Simulation summary

crystal, case, functional, remark, result
"hydroxylated α-cristobalite SiO2(101) (single silanols, 4.9 OH/nm²)", "reaction Zr-O-H* + SiMe3(NMe2) → Zr-O-SiMe3* + HNMe2 (next cycle's ligand exchange; following O-H* + ZrCl4 → O-ZrCl3* + HCl and then O-ZrCl3* + H2O → O-ZrCl2(OH)* + HCl and then O-ZrCl2(OH)* + H2O → O-ZrCl(OH)2* + HCl and then O-ZrCl(OH)2* + H2O → O-Zr(OH)3* + HCl; the grafted Zr is bonded to one O and one OH of the surface), periodic cell with a 1.63 nm² cross section", HSE06-D3(BJ)//r²SCAN+rVV10, r2SCAN+rVV10 missed its lab check on barriers; the barrier may be largely the molecule's release from another site, "energy barrier relative to the adsorbed reactants 0.49 eV; relative energy of the TS (separated reactants = 0) -0.37 eV; reverse barrier height measured from the adsorbed product state 1.01 eV; effective activation barrier E_eff (maximum height of any state above any preceding state, desorption included) 0.49 eV"
"Si(100)-(2×1), with one F on each dimer atom", "etch step (*Si)2SiF2 + Br2(g) → (*Si)SiBrF2 + *SiBr (Br2 breaking the Si-Si back bond; once the site has reacted with 1 F2), 1.18 nm² cell", r²SCAN+rVV10, this method missed its lab check on barriers; a lower path may exist, activation barrier relative to the adsorbed reactants 0.64 eV; relative TS energy (separated reactants = 0) 0.37 eV; reverse activation barrier 1.80 eV; overall activation energy (maximum energy increase from any state to any subsequent state) 0.64 eV
Ge(111) with a single hydrogen atom chemisorbed on each first-layer germanium atom, "etch step (*Ge)GeCl3 → *GeCl + GeCl2(g) (GeCl2 leaving; once the site has reacted with 2 HCl), periodic slab with a lateral area of 1.25 nm²", r²SCAN+rVV10, this method missed its lab check on barriers, "forward barrier height ΔE‡ 0.96 eV; ΔE_overall (maximum of later-state minus earlier-state energy, incl. desorption) 0.97 eV"
a-Si3N4 surface model with 4.3 NH2 sites and 4.3 NH sites per nm², "etch step (*N)2SiF2 + HF(g) → (*N)SiF3 + *NH (HF breaking the Si-N back bond, with a neighbouring group of the surface as the proton's relay; once the site has reacted with 1 HF), 1.16 nm² slab cell, reaction at the Si with starting bonds of 1.59 and 1.60 Å to F and 1.72 and 1.73 Å to N, of which the 1.73 Å one is cleaved", RPBE//r²SCAN+rVV10, "r2SCAN+rVV10 missed its lab check on barriers; its edge-sharing tetrahedra may be unusually reactive; one patch of a glass that a learned potential made; one site of one small amorphous model; the surface is metastable, as it has a lower form", activation barrier relative to the adsorbed reactants 0.85 eV; relative TS energy (separated reactants = 0) 0.45 eV; reverse activation barrier 1.56 eV